When SrCaMgSbP (Cmc21) is calculated with r2SCAN+rVV10, the volume is 28.5 Å³/atom.
When BeCdSn<sub>2</sub>As<sub>4</sub> (I-42m, #121) is calculated with hybrid DFT (HSE06), the calculated band gap is 0.67 eV.
We ran DFT (r2SCAN) on AuSe<sub>2</sub> (P2<sub>1</sub>/m, #11) and found that its reflectance (450 nm) is 48 %, its reflectance (550 nm) is 50 %, its reflectance (633 nm) is 48 % and its reflectance (650 nm) is 47 %.
When ZrAg<sub>2</sub>Zn<sub>3</sub> (P4/mmm, #123) is calculated with DFT (r2SCAN) (remark: metallic, and in good metals electrons carry most of the heat), the bulk over shear modulus is 2.97, the longitudinal sound speed is 4.29 km/s, the transverse sound speed is 2.07 km/s, the mean sound speed is 2.32 km/s, the Debye temperature is 272 K and the minimum lattice thermal conductivity is 0.72 W/(m K).
When AmMo<sub>2</sub>Si<sub>2</sub>C (P4/mmm, #123) is calculated with DFT (r2SCAN), the magnetisation is 0.76 T and the spin polarisation at Fermi level is 12 %.
We ran DFT (r2SCAN) on Sr<sub>3</sub>PtGa<sub>3</sub>Ge<sub>2</sub> (P-62m, #189) and found that its unscreened plasma energy of free electrons is 2.96 eV, its least unscreened plasma energy over polarisations is 2.31 eV, its lowest plasmon is 13.10 eV, its plasmonic quality −ε1/ε2 at 633 nm is 0.08, its sunlight absorbed by an opaque piece is 45 % and its daylight through a 10 nm film is 22 %.
When Ni<sub>3</sub>Au<sub>2</sub>Zn<sub>4</sub> (C2/m, #12) is calculated with DFT (r2SCAN), the interband ε2 (3 eV) is 13 and the interband ε2 (5 eV) is 6.9.
We ran hybrid DFT (HSE06) on ZnMo<sub>2</sub>O<sub>7</sub> (P2<sub>1</sub>, #4) and found that its calculated least direct gap is 4.85 eV and its calculated band gap with spin-orbit coupling is 4.83 eV.